Calculated properties

Q: What does r²SCAN give for orthorhombic CaCdZn2S4 (Amm2, No. 38) (+1.5% uniaxial strain along [100], other dimensions held)?
A: The average nearest-neighbor distance is 2.426 Å, the shortest Zn–neighbor distance in the first coordination shell is 2.337 Å and the first-shell Zn bond distance (max.) is 2.415 Å.

Task: estimate the HSE result for Al2WMo (P4mm).
Answer: lowest ω_opt(Γ) (< 0 if imaginary) 180.2 cm-1

Task: estimate the WC result for tetragonal MgIn2Se4 (I-42m, No. 121) (+0.8% biaxial strain in the (110) plane).
Answer: E_strain 0.786 meV/atom and mean in-plane stress (negative in compression) 0.556 GPa

Task: estimate the DD-r²SCANH result for V4I3Br5 (Cm) (remark: not the ground state).
Answer: maximum site-projected spin moment 2.751 Bohr magnetons

Task: estimate the r²SCAN result for monoclinic Sb2Te2Se (P21/m, No. 11).
Answer: hole effective mass (harmonic mean over directions) 0.254 m₀

Task: estimate the WC result for rhombohedral AuCrS2 (R-3m, No. 166) (-2% biaxial strain in the (10-10) plane).
Answer: net spin moment 0.00 μB per atom

Task: estimate the HSE result for tetragonal Ba2SeH2 (I4/mmm, No. 139) (-1% biaxial strain in the (100) plane).
Answer: calculated bandgap 2.93 eV

Q: What does HSE06+D3(BJ) give for triclinic Al2Cl2I3Br (P1, No. 1)?
A: The volume is 29.1 Å3/atom.

Q: What does HSE give for hexagonal MoAl3 (P63/mmc, No. 194)?
A: The lowest ω_opt(Γ) (< 0 if imaginary) is -219.1 cm-1.

Task: estimate the r²SCAN result for monoclinic Ru2PtCuAl2 (C2, No. 5).
Answer: formation energy from the elements -0.40 eV/atom

Task: estimate the r²SCAN result for rhombohedral YBiSbInO6 (R3, No. 146) (at 2 GPa).
Answer: lowest ω_opt(Γ) (< 0 if imaginary) 75.13 cm-1, average high-frequency dielectric constant 4.633, long-wavelength index of refraction (isotropic average) 2.152 and signed birefringence (nε − nω) -0.076

Q: What does r²SCAN give for trigonal TaNb3Ti2C3 (P3m1, No. 156)?
A: The formation energy from the elements is -0.67 eV/atom.

Task: estimate the GGA-PBEsol result for tetragonal Ta2VMoGa2 (P-4m2, No. 115) (remark: without LO-TO splitting).
Answer: top zone-centre optical mode 302 cm-1

Q: What does r²SCANh give for CsLi2Sb (R-3m)?
A: The calculated bandgap is 1.40 eV.

Task: estimate the DFT-LDA result for rhombohedral LuZrPSe (R3m, No. 160) (on the lattice of ScZrPSe).
Answer: density of states within about 0.2 eV of the Fermi energy 0.276 states/eV per atom and average electron speed at the Fermi level 3.699 10⁵ m/s

Q: What does PBEsol+D3 give for orthorhombic Rb2KNaAu4Se2S2 (Imm2, No. 44)?
A: The volume is 26.6 Å3/atom.

Task: estimate the MACE-MPA-0 (machine-learned potential) result for tetragonal FePtSi2 (P4/mmm, No. 123).
Answer: bulk elastic modulus 231 GPa

Task: estimate the SOGGA result for wurtzite CdSe (P63mc, No. 186) (-1.5% uniaxial strain along [11-20]).
Answer: calculated bandgap 0.53 eV
When unstrained CdSe (hexagonal, P63mc) is measured, the band gap is 1.75 eV.

Task: estimate the GGA-PBEsol result for tetragonal Zr2ZnAl (P4/mmm, No. 123).
Answer: lowest ω_opt(Γ) (< 0 if imaginary) 125.2 cm-1, ab-plane electron-phonon resistivity at 300 K 26.42 uOhm cm, ρph(300 K) along c 71.65 uOhm cm, λ 0.596 and electron mean free path (EMFP) at 300 K 4.008 nm

Task: estimate the r²SCAN+SOC result for hexagonal RuB (P63/mmc, No. 194).
Answer: volume 10.1 Å3/atom

Task: estimate the BEEF-vdW result for Ti2AlN (R3m).
Answer: in-plane ρλ product 12.79 10⁻¹⁶ Ω m² and (ρλ)_c 20.20 10⁻¹⁶ Ω m²

Q: What does MACE-MPA-0 (machine-learned potential) give for cubic NbCo4Al (F-43m, No. 216) (-1.5% uniaxial strain along [001]) (remark: without LO-TO splitting)?
A: The top zone-centre optical mode is 343 cm-1.

Task: estimate the GGA-PBEsol result for rhombohedral MgCd4S2Se3 (R3m, No. 160) (-1.5% uniaxial strain along [0001]) (remark: without LO-TO splitting).
Answer: top zone-centre optical mode 313 cm-1

Q: What does GGA-PBEsol give for tetragonal HfTiAu (P4/nmm, No. 129)?
A: The formation energy from the elements is -0.41 eV/atom.